Simulation summary

Formula	Case	Method	Remark	Result
a free-standing (110) film of 8 cation layers cut from monoclinic (P21/c) ZrO2	with 3 × (O added as a peroxide) on each face per 39 Å² cell	r2SCAN+rVV10	not checked against measurements; the k-mesh can miss a band edge	energy from the valence band maximum to the vacuum level (average of both surfaces) 6.92 eV; EA (average of both surfaces) 3.59 eV; calculated band-gap energy (counting any surface states) 3.33 eV
freestanding (101)-oriented HfO2 thin film 5 cation layers thick, cut from the ferroelectric orthorhombic Pca2_1 phase	polar axis along c, clean surfaces	one-shot HSE06 on r2SCAN+rVV10 orbitals and geometries	this method missed its lab check; it may have no barrier to the lower form; only metastable; the k-mesh can miss a band edge	IP (bulk VBM, P⁺ surface) 6.94 eV; IP (bulk VBM, P⁻ surface) 8.14 eV
a free-standing (01-12) film of 8 cation layers cut from α (corundum, R-3c) Al2O3	indexed on a 4.8 × 4.8 × 13.0 Å cell, at +2% biaxial strain, bare	one-shot HSE06 on r2SCAN+rVV10 orbitals and geometries	this method missed its lab check; the k-mesh can miss a band edge	bulk-referenced ionization potential (average of the two surfaces) 8.03 eV
freestanding (001)-oriented Hf0.5Zr0.5O2 thin film 6 cation layers thick, cut from the ferroelectric orthorhombic Pca2_1 phase	polar axis c, Hf and Zr in alternate planes, with 2 × (O added as a peroxide) on each face per 26 Å² cell, faces named by its polarization as cut	r2SCAN+rVV10	not checked against measurements; the film left that phase as it relaxed, and what it became depends on the search; the k-mesh can miss a band edge	ionisation potential at the positive polar surface 6.55 eV; ionisation potential at the negatively polarised face 7.61 eV; P+ surface electron affinity 3.25 eV; depth of the conduction band minimum below the vacuum level of the negative polar face 4.31 eV; calculated band-gap energy (counting any surface states) 3.30 eV